Computed values

Calculations on Pt4B3 (space group C2/c) with r2SCAN, from the optical spectrum yield an intraband plasma energy ħω_p of 4.66 eV. With r²SCAN, we obtain for NbW2C2 (space group R-3m) a smallest principal plasma frequency of 5.02 eV, a largest principal value of the plasma frequency tensor of 6.27 eV, an a-axis plasma frequency of 6.27 eV, a b-axis plasma frequency of 6.27 eV, a ħω_p,c of 5.02 eV and a Fermi velocity (RMS average) of 6.45 10⁵ m/s. With r2SCAN+rVV10, we obtain for a (2-1-11)-oriented Pt7Au2 surface (space group P-31m) a specific surface energy of 1.87 J m-2. Calculations on YZr4N6 (space group C2/m) with r²SCAN yield a ρ of 6.05 g/cm3, an energy relative to the most stable decomposition products of 120 meV per atom, a cohesive energy per atom of 6.85 eV per atom and an electronic DOS g(EF) of 0.18 per eV per atom. Calculations on Ga2Ge2O7 (space group C2/c) with r²SCAN yield a largest principal value of the r2SCAN BTE lattice thermal conductivity tensor at 300 K of 8.49 W/m-K. With Boltzmann equation in r2SCAN, we obtain for Mg2ZnS3 (space group Cmc21) (temperature: 300) an average lattice thermal conductivity at 300 K (r2SCAN) of 14.1 W/m-K, a lattice thermal conductivity along the least conductive direction at 300 K (BTE, r2SCAN) of 12.75 W/m-K, a κL,max/κL,min at 300 K (r2SCAN, BTE) of 1.25, a ⟨Γ/ω⟩ (phonon BTE, r2SCAN, 300 K) of 0.87 % and a proportion of κL due to wave-like phonon tunnelling at 300 K (Boltzmann equation, r2SCAN) of 1.18 %. With DD-r2SCANH with spin-orbit coupling, we obtain for In3SbSe6 (space group P-1) a theoretical bandgap energy of 1.73 eV. With r²SCAN, we obtain for Ca3Ti2O7 (space group Cmcm) a cell volume per atom of 11.9 Å³/atom. With r²SCAN, we obtain for a (11-22)-oriented Ti6O surface (space group P-31c) a work function Φ of 3.93 eV. Calculations on aluminum tetraoxycarbide (space group Cmc21) with AMSET (on r2SCAN's bands) yield an electron mobility in the photodiode of 260.5 cm² V⁻¹ s⁻¹ and a hole mobility in the photodiode of 2.6 cm² V⁻¹ s⁻¹. Calculations on Na2AuSb (space group Cmcm) (temperature: 300, mass of: Au, mass: 50.0) with Boltzmann equation in r2SCAN, with Au's mass set to 50 yield a directionally averaged κL at 300 K from the r2SCAN phonon BTE with one element's mass altered of 0.96 W/m-K, a r2SCAN Boltzmann-transport lattice thermal conductivity κl along the best-conducting direction at 300 K after mass substitution on one element of 1.15 W/m-K, a lowest directional κL at 300 K (r2SCAN, phonon BTE, mass of one element altered) of 0.80 W/m-K, a lattice thermal conductivity anisotropy κ_max/κ_min at 300 K with one element's mass changed (BTE, r2SCAN) of 1.44, a κ_lat (avg., isotopically pure, 300 K, r2SCAN-BTE, mass of one element modified) of 0.96 W/m-K and a mean relative phonon linewidth at 300 K (BTE, r2SCAN, one element's mass changed) of 7.08 %. With r²SCAN, we obtain for SrLaZnRuO6 (space group Pc) a phonon mean free path at 50% cumulative lattice thermal conductivity at 300 K (BTE, r2SCAN) of 33.1 nm and a four-phonon scattering rate of heat-carrying phonons normalized to their total rate at 300 K (Boltzmann equation, r2SCAN functional) of 7.3 %. Calculations on rubidium metaphosphate (space group Pnma) with HSE06+D3 yield a HSE06 maximum zone-center phonon frequency without the non-analytical term correction of 1290 1/cm. Calculations on Zn2GeS4 (space group I-4) with HSEsol, of the electrons alone, at long wavelengths yield a birefringence magnitude of 0.001 and a refractive index of 2.351. With r²SCAN, we obtain for CsTlCaO3 (space group C2/c) a high-frequency dielectric constant ε∞ (r2SCAN) of 4.02. With HSE06, we obtain for Mg5VN5 (space group Pbcm) a theoretical bandgap energy of 3.03 eV. With linear response in r2SCAN, we obtain for Ta5Ge3 (space group I4/mcm) a r2SCAN electron-phonon coupling strength of 0.46. Calculations on YNi2Ge2 (space group I4/mmm) with Meep, on r2SCAN yield a polarization extinction ratio (PER) of the wire grid at 248 nm of 34.9 dB and a 248 nm transmittance as a wire-grid polarizer of 44 %. Calculations on K2La2Ti3O10 (space group I4/mmm) with r²SCAN yield a ρ of 4.89 g/cm3, an energy relative to the most stable decomposition products of -5 meV per atom and a cohesive energy per atom of 6.38 eV per atom. With r2SCAN+rVV10, we obtain for ZrOTe (space group P4/nmm) a shear modulus of elasticity of 38 GPa and a Young's modulus E of 92 GPa. Calculations on CuZnW2O8 (space group P1) with r2SCAN+U with independent particles and r2SCAN+U's gap, at long wavelengths yield an independent-particle birefringence Δn in the long-wavelength limit of 0.262 and an index of refraction n(λ → ∞) at the independent-particle level of 2.44. Calculations on InGa2AlO6 (space group Cm) with r²SCAN yield a total magnetic moment per atom of 0.00 μ_B/atom. With HSE06, we obtain for MgSnO3 (space group R3c) a theoretical Eg^dir of 4.26 eV. With r²SCAN, we obtain for Sm3Ir3Zn (space group Cmcm) a shear modulus of elasticity of 31 GPa and a Young's modulus E of 85 GPa.